Calculated properties

transition-state theory on rev-vdW-DF2//r2SCAN+rVV10 run on Cl/Si(100)-(2×1) with Cl-Si-Si-Cl dimers, etch step (*Si)2SiCl2 + H2O(g) → (*Si)SiCl2(OH) + *SiH (H2O breaking the Si-Si back bond; once the site has reacted with 1 Cl2), 1.18 nm² cell (remark: r2SCAN+rVV10 missed its lab check on barriers; includes the strain of a crowded layer) finished: log10 of the rate of crossing the barrier in s⁻¹ (from the gas at 1 Torr, per free site, 25 °C) = -1.1, log10 of the rate of crossing the barrier in s⁻¹ (from the gas at 1 Torr, per free site, 250 °C) = -0.1, log10 of the rate of crossing the barrier in s⁻¹ (from the gas at 1 Torr, per free site, 600 °C) = 0.5, log10 of the rate constant of crossing the barrier in s⁻¹ (from the adsorbed state, 25 °C) = 4.6